DFT results

| crystal | space group | method | ε′(633 nm) | imaginary part of the dielectric constant at a wavelength of 633 nm |
|---|---|---|---|---|
| SrRhIrSn2 | #129 | r2SCAN | -6.1 | 13 |